Computed values

strontium ruthenium tin oxide (Sr3Ru2SnO9) in Cmmm, +1.5% biaxial strain parallel to (001); PBE; lattice constant a 5.775 Å; b 17.30 Å; unit-cell edge length c 3.988 Å; mass per unit volume 6.064 g/cm^3; mean nearest-neighbour (NN) spacing 2.171 Å; d_min(Sn–first shell) 1.994 Å
sodium molybdenum oxide (NaMoO3) in R-3c, +1% biaxial strain parallel to (0001); PET-OMat-S (machine-learned potential); atomic volume 12 A^3/atom